Calculated properties

Calculations on Rb(AsF3)(BF4) (P213) with r2SCAN yield an E_f of -2.84 eV per atom. Calculations on orthorhombic lithium indium disulfide with r2SCAN yield an E_f of -1.14 eV per atom. With r²SCAN+D4, we obtain for ZrSe2 (R-3m) an E_f of -1.57 eV per atom. With r2SCAN, we obtain for MgCdIn4Se8 (F-43m, cubic) an E_f of -0.82 eV per atom. Calculations on NiPdBe2 (Fm-3m, cubic) with r2SCAN yield an E_f of -0.48 eV per atom. With r2SCAN, we obtain for Ti6C2O (P-31m, trigonal) an E_f of -1.11 eV per atom. With r2SCAN, we obtain for Ir3PtB (P3m1) an E_f of -0.02 eV per atom. Calculations on KNaMg2H6 (Fm-3m) with r²SCAN+rVV10 yield an E_f of -0.33 eV per atom.